r2SCAN+rVV10 on r2SCAN geometries run on HCl-dosed hydroxylated monoclinic HfO₂(1̄11) slab with 2.3 terminal and 2.3 bridging OH nm⁻² and 0.8 HCl nm⁻², recoil ejection of H2O from the surface, whole H₂O group kicked along the outward surface normal, 1 O–Hf bond to the surface, group's O atom 0.59 Å below the topmost atom, 1.31 nm² cell, 0 K (remark: not checked against measurements) finished: frozen-atom removal energy (to take neutral H2O far away with every atom frozen) = 1.96 eV
HSE06 on r2SCAN geometries run on initially bare Si(100), with buckled dimers (p(2×2)), then modified (added Br: 13.5 per nm²), recoil ejection of SiBr3 from the surface, kick along the outward normal to the group SiBr3 as a whole, which has 1 Si-Si bond to the surface and whose Si lies 2.04 Å below the highest atom, 1.18 nm² cell at 0 K (remark: the same calculation in r2SCAN missed its lab check on differences between elements' cohesive energies) finished: frozen-atom removal energy (to take neutral SiBr3 far away with every atom frozen) = 2.30 eV
RPBE on r2SCAN geometries run on (111) surface of aluminum, initially bare, with 4.8 chlorine atoms added per square nanometer, recoil ejection of AlCl from the surface, kick along the outward normal to the group fragment of 1 Al and 1 Cl as a whole, which has 3 Al-Cl bonds to the surface and whose Al lies 2.08 Å below the highest atom, 0.83 nm² cell at 0 K (remark: the same calculation in r2SCAN missed its lab check on differences between elements' cohesive energies) finished: frozen-atom removal energy (to take neutral fragment of 1 Al and 1 Cl far away with every atom frozen) = 4.72 eV